Simulation summary

Task: estimate the HSE06 hybrid DFT result for interstitial Mo in 4H-SiC (P63mc) (4H polytype, charge +2, spin 1, about Cs symmetry, nucleus: Si with 4 C at 1.77 to 2.07 Å and 1 Mo at 2.20 Å, 2.2 Å from the atom with the most spin) (remark: the ground state is unsure).
Answer: net unpaired spin inside the atomic Voronoi polyhedron 0.021 electrons, l = 0 projected spin population in the atom's PAW sphere -0.003 electrons and d-projected spin magnetization within the atom's PAW sphere 0.006 electrons

Task: estimate the DD-PBE0 on HSE06 geometries result for Rh on Zr's site in monoclinic ZrO2 (P21/c) (charge -2, spin 1/2, about C1 symmetry, nucleus: Zr with 7 O at 1.98 to 2.27 Å, 3.26 Å from the atom with the most spin) (remark: this charge is never the stable one).
Answer: net unpaired spin inside the atomic Voronoi polyhedron 0.002 electrons

Q: What does r2SCAN on HSE06 geometries give for an Ag-on-Ga substitution (Ag_Ga) in monoclinic Ga2O3 (charge +1, spin 1/2, on the Ga site with 6 O at a mean 2.00 Å, about C1 symmetry, nucleus: O with 2 Ga at 1.87 to 2.00 Å and 1 Ag at 2.00 Å, 3.23 Å from the atom with the most spin)?
A: The net unpaired spin inside the atomic Voronoi polyhedron is 0.051 electrons.

Q: What does r2SCAN on HSE06 geometries give for a Be-vacancy complex (Vac_C–Be_C) in diamond (C) (charge -3, spin 1/2, about Cs symmetry, nucleus: C with 4 C at 1.52 to 1.56 Å, 1.52 Å from the atom with the most spin, mean of 2 alike)?
A: The net unpaired spin inside the atomic Voronoi polyhedron is -0.005 electrons.

Q: What does HSE06 hybrid DFT give for the complex formed by a Li interstitial and a B-on-Si substitution (Li_i–B_Si) in alpha-quartz O2Si (P3221, No. 154) (charge -1, spin 1/2, about C1 symmetry, nucleus: Si with 4 O at 1.60 to 1.63 Å, 3.17 Å from the atom with the most spin) (remark: this charge is never the stable one)?
A: The net unpaired spin inside the atomic Voronoi polyhedron is 0.013 electrons, the l = 0 projected spin population in the atom's PAW sphere is 0.003 electrons, the spin-up minus spin-down p occupation in the atom's PAW sphere is 0.005 electrons and the d-projected spin magnetization within the atom's PAW sphere is 0.003 electrons.

Task: estimate the PBEsol on HSE06 geometries result for the complex formed by a Ni interstitial and a substitutional Zn dopant (Ni_i–Zn_Si) in diamond cubic Si (charge 0, spin 1, about C3v symmetry, nucleus: Si with 4 Si at 2.34 to 2.36 Å, 4.92 Å from the atom with the most spin, mean of 3 alike) (remark: the ground state is unsure).
Answer: net unpaired spin inside the atomic Voronoi polyhedron 0.026 electrons

Task: estimate the PBEsol on HSE06 geometries result for a Cr interstitial (Cr_i) in diamond-cubic Ge (Fd-3m, No. 227) (at the measured lattice, charge +1, spin 5/2, about Td symmetry, nucleus: Ge with 4 Ge at 2.45 to 2.51 Å and 1 Cr at 2.86 Å, 2.86 Å from the atom with the most spin, mean of 6 alike).
Answer: net unpaired spin inside the atomic Voronoi polyhedron 0.056 electrons

Task: estimate the PBEsol on HSE06 geometries result for Co on Si's site in zinc-blende SiGe (F-43m) (an ordered alloy, charge -2, spin 3/2, about Td symmetry, nucleus: Si with 4 Ge at 2.40 to 2.41 Å, 5.53 Å from the atom with the most spin, mean of 6 alike).
Answer: net unpaired spin inside the atomic Voronoi polyhedron 0.002 electrons